DFT results

the H impurity in the Σ = 7 (0001) twist grain boundary of hcp ruthenium (interstitial site, solute coverage 0.75 atoms/nm²) was studied in LAK + Landauer transport (remark: the same calculation in r2SCAN missed its lab check on pure metals' clean boundaries; may not be converged), where its segregation-induced change in GB specific resistance equals 0.002 fΩ m², its Sharvin-corrected specific resistance equals 0.636 fΩ m², its ⟨R⟩, average electron reflection probability equals 51.8 % and its ballistic Landauer conductance per unit area equals 0.8157 ×10¹⁵ S/m². interstitial O solute atom at the Σ27 asymmetric grain boundary of bcc Mo, (1 -4 1)/(-11 -4 5), 35.4° (site ranked 18 of 87 by stability with a machine-learned interatomic potential (1 = most stable), 0.79 solute atoms/nm²) was studied in LAK + Landauer transport (remark: the same calculation in r2SCAN missed its lab check on pure metals' clean boundaries; the solute changed the boundary's structure), where its segregation-induced change in GB specific resistance equals 0.128 fΩ m², its Sharvin-corrected specific resistance equals 1.12 fΩ m², its average electron reflection coefficient, incident from the (1 -4 1) grain equals 57.3 %, its average electron reflection coefficient, incident from the (-11 -4 5) grain equals 56.5 % and its ballistic Landauer conductance per unit area equals 0.5063 ×10¹⁵ S/m². Within r²SCAN + Landauer transport, Ni at the Σ5 (310)[001] symmetric tilt grain boundary in fcc Cu (substituting for Cu, 4.95 solute atoms per nm²) (remark: this method missed its lab check on pure metals' clean boundaries; the solute hardly binds there; the solute's site lies off the boundary plane) is found to have a segregation-induced change in GB specific resistance of 0.094 fΩ m², a Sharvin-corrected specific resistance of 0.247 fΩ m², a ⟨R⟩, average electron reflection probability of 22.0 % and a ballistic Landauer conductance per unit area of 0.8923 ×10¹⁵ S/m². F at the Σ11 (113)[1-10] symmetric tilt grain boundary in fcc Ir (substituting for Ir, 8.16 solute atoms per nm²) was studied in LAK + Landauer transport (remark: the same calculation in r2SCAN missed its lab check on pure metals' clean boundaries; the solute changed the boundary's structure), where its segregation-induced change in GB specific resistance equals 0.669 fΩ m², its Sharvin-corrected specific resistance equals 0.969 fΩ m², its ⟨R⟩, average electron reflection probability equals 66.0 % and its ballistic Landauer conductance per unit area equals 0.6806 ×10¹⁵ S/m². Within LAK + Landauer transport, chlorine substituted on the Cu sublattice at the symmetric (112)[1-10] tilt grain boundary in θ-CuAl2 (solute concentration per unit boundary area: 1.21 nm⁻²) (remark: the same calculation in r2SCAN missed its lab check on pure metals' clean boundaries; may include another fault beside the boundary; a lower structure may exist; may not be converged) is found to have a segregation-induced change in GB specific resistance of 0.212 fΩ m², a Sharvin-corrected specific resistance of 0.824 fΩ m², a ⟨R⟩, average electron reflection probability of 44.5 % and a ballistic Landauer conductance per unit area of 0.5404 ×10¹⁵ S/m². Within r²SCAN + Landauer transport, Cl at the Σ7(321)[-111] symmetric tilt GB in fcc Rh (on Rh sites, solute coverage 3.7 atoms/nm²) (remark: this method missed its lab check on pure metals' clean boundaries; the solute changed the boundary's structure; may not be converged) is found to have a segregation-induced change in GB specific resistance of 0.034 fΩ m², a Sharvin-corrected specific resistance of 0.537 fΩ m², a ⟨R⟩, average electron reflection probability of 55.4 % and a ballistic Landauer conductance per unit area of 1.031 ×10¹⁵ S/m². P_Ni substitution at the Σ3 (112)[1-10] STGB in CsCl-type NiAl (solute concentration per unit boundary area: 1.24 nm⁻²) was studied in r²SCAN + Landauer transport (remark: this method missed its lab check on pure metals' clean boundaries; may not be converged), where its segregation-induced change in GB specific resistance equals 0.186 fΩ m², its Sharvin-corrected specific resistance equals 0.477 fΩ m², its ⟨R⟩, average electron reflection probability equals 33.3 % and its ballistic Landauer conductance per unit area equals 0.6983 ×10¹⁵ S/m². Cl substituting for Ru at the Σ3 (111)[1-10] symmetric tilt grain boundary in CsCl-type RuAl (3.24 at/nm² of solute) was studied in PBEsol + Landauer transport (remark: the same calculation in r2SCAN missed its lab check on pure metals' clean boundaries; the solute changed the boundary's structure; the functionals differ widely on the added resistance; may not be converged), where its segregation-induced change in GB specific resistance equals -0.010 fΩ m², its Sharvin-corrected specific resistance equals 1.48 fΩ m², its ⟨R⟩, average electron reflection probability equals 67.3 % and its ballistic Landauer conductance per unit area equals 0.4535 ×10¹⁵ S/m². the W-substituted (112)[1-10] STGB (Mo site) of C11b MoSi2 (solute concentration per unit boundary area: 1.22 nm⁻²) was studied in r²SCAN + Landauer transport (remark: this method missed its lab check on pure metals' clean boundaries; the solute hardly binds there; the solute's site lies off the boundary plane; may not be converged; sensitive to the cell, as the crystal has few channels), where its segregation-induced change in GB specific resistance equals -0.2 fΩ m², its Sharvin-corrected specific resistance equals 14.7 fΩ m², its ⟨R⟩, average electron reflection probability equals 65.6 % and its ballistic Landauer conductance per unit area equals 0.04468 ×10¹⁵ S/m².